Calculated properties

gas-phase reaction Al(CH3)3 + Si(OH)(CH3)(OSiH3)2 → Al(OSi(CH3)(OSiH3)2)(CH3)2 + CH4, second reactant: a molecular model of a silanol beside a methyl; surface modeled: a low-k organosilicate by PBE0-D3(BJ)//ωB97X-D3(BJ) (remark: not checked against measurements; the new group bends back onto the metal, which a surface may not allow) => reaction enthalpy at 298 K -177.9 kJ/mol
C49 HfSi2(001) with a flat, clean surface, primitive surface cell by r²SCAN => relaxation of the top interlayer spacing (negative if it contracts) -2.8 %
monoclinic IGZO in P2/m, V_Ga–Si_Ga pair, Ga and Zn ordered in rows, charge -1, spin 1/2, about C1 symmetry, nucleus: Ga with 5 O at 1.85 to 2.20 Å, 1.89 Å from the atom with the most spin by DD-PBE0 on HSE06 geometries (remark: this charge is never the stable one; the isotropic part lacks core polarization) => isotropic ⁶⁹Ga hyperfine coupling a -90.4 MHz, axial ⁶⁹Ga hyperfine coupling b (A∥ = a + 2b) -0.84 MHz
Si4O5N2/Si(001) interface, Si atom (bonded to 1 O at 1.65 Å and 3 Si at 2.34 to 2.51 Å; 1.1 Å into the Si from the interface) in a stack by r2SCAN ΔSCF on HSE06 geometries (remark: atoms' shifts narrowly missed their lab check; one small model of the interface; the frozen core made Si's shifts 12% too large in test molecules) => core-level Si 2p binding-energy shift (relative to the mean line inside the Si) 1.05 eV
short-circuited Hf(0001)/HfO2(001)/Hf(0001) capacitor with a polar Pca2_1 film, 8 cation planes thick, hcp Hf strained to fit the film, abrupt single-domain model, polarization counted from cubic fluorite, at the interface that the polarization points toward by r2SCAN+rVV10 (remark: not checked against measurements; the electrode is strained by up to 5.6%) => areal density of contacts from the film's O to the electrode's Hf 12.7 per nm², shortest length of contacts from the film's O to the electrode's Hf 2.11 Å, mean length of contacts from the film's O to the electrode's Hf 2.22 Å, areal density of contacts from the film's Hf to the electrode's Hf 33.1 per nm², shortest length of contacts from the film's Hf to the electrode's Hf 2.99 Å, mean length of contacts from the film's Hf to the electrode's Hf 3.47 Å
bare monoclinic WO3(001), etch step NF3(g) → 2 F (each on 1 W) + NF (on 1 O) (NF3 breaking its N-F bond), 1.08 nm² cell by r2SCAN+rVV10 => F-N distance at the transition state (a bond that the reaction breaks) 2.05 Å, lower bound on the transition state's imaginary frequency 225 cm-1
the reaction PF3* → PF2* + F* on Ru/Si-terminated CsCl-type RuSi(110) by harmonic transition-state theory on rev-vdW-DF2 (remark: this method missed its lab check on barriers) => log10 of the forward rate constant in s⁻¹ (200 °C) 0.7, log10 of the forward rate constant in s⁻¹ (300 °C) 2.8, log10 of the forward rate constant in s⁻¹ (400 °C) 4.3, log10 of the backward rate constant in s⁻¹ (300 °C, per site at unit coverages) 2.7, log10 of the reaction probability per collision from the gas (300 °C) -0.9
Ni/Si-terminated NiSi(111) with adsorbed SiH2Cl by optB88-vdW//rev-vdW-DF2 (remark: the same calculation in rev-vdW-DF2 missed its lab check) => formation energy (against SiH4(g), HCl(g) and H2(g)) -1.83 eV
gas-phase reaction MoO2Br2 → MoOBr2 + O by r2SCAN-D4//PBE0-D3(BJ) (remark: not checked against measurements) => bond dissociation enthalpy at 298 K 622.2 kJ/mol
Mo(110), with half a layer of O in threefold hollows (2×1), surface Mo atom (bonded to H, O and 10 Mo, and to N of the adsorbate; 1.1 Å below the adsorbate-free surface's top heavy atom) beside the adsorbed product of the step NH3 → NH2* + H* (NH3 dissociates at a bond to H), coverage 0.89 per nm² by r2SCAN+rVV10 (remark: the product may have lower forms) => bond length Mo-H 2.05 Å, bond length Mo-O 2.11 Å, shortest bond length Mo-Mo 2.66 Å, longest bond length Mo-Mo 3.25 Å, bond length Mo-N (to the adsorbate) 2.17 Å
α-quartz silica, point defect B_i, charge +1, atom: O with 1 B at 1.31 Å and 1 Si at 1.63 Å, part of the defect by r2SCAN ΔSCF (remark: such values missed their lab check) => core-level O 1s binding-energy shift (relative to the perfect crystal) 1.54 eV, initial-state part of the O 1s shift (relative to the perfect crystal) 1.48 eV, final-state (screening) part of the O 1s shift (relative to the perfect crystal) 0.06 eV
ZrO2/SiO2 on Si(001), Si atom (bonded to 4 O at 1.61 to 1.64 Å; 1.8 Å into the amorphous SiO2 from the Si/SiO2 interface at the channel's upper face) in a stack by HSE06 ΔSCF (remark: atoms' shifts narrowly missed their lab check; one small model of the interface; the frozen core made Si's shifts 12% too large in test molecules; includes this model's interface dipole) => core-level Si 2p binding-energy shift (relative to the mean line inside the Si) 3.69 eV
CH3C(O)O* + O* -> CH2C(O)O* + OH* on Ru (0001) by rev-vdW-DF2 (remark: not checked against measurements) => reaction energy (each species adsorbed separately) 0.76 eV
β-Si3N4(0001) (NH2: 6.0 nm⁻², NH: 6.0 nm⁻²), etch step (*N)2(*NH)Si(CH3) + HF(g) + H2O(g) → (*N)2(*NH)SiF + CH4(g) + H2O(g) (HF replacing CH3, with H2O as the proton's relay), 1.50 nm² cell by RPBE//r2SCAN+rVV10 (remark: r2SCAN+rVV10 missed its lab check on barriers) => activation barrier (from the adsorbed state) 2.10 eV, transition-state energy (relative to the separated reactants) 1.48 eV, reverse barrier (from an intermediate) 3.40 eV
zinc-blende Si0.5Ge0.5, point defect Ge_i, an ordered alloy, net spin 1 μB at charge +1 and 0 μB at charge 0, in a metastable form at charge +1 by DD-r2SCAN (remark: one charge is never the lowest (negative U); the same atoms are lower as another defect; one vibration describes it poorly; such barriers missed their lab check, and real ones can be far lower) => Marcus capture barrier (electron capture at charge +1) 0.23 eV, classical capture barrier from the configuration-coordinate curves (hole capture at charge 0) 0.03 eV, Marcus capture barrier (hole capture at charge 0) 0.03 eV
gaseous IrCp(CO)(PMe3), name: carbonyl(cyclopentadienyl)(trimethylphosphine)iridium by ωB97M-V without VV10//ωB97X-D3(BJ) (remark: not checked against measurements) => mean static electronic polarizability 24.7 Å³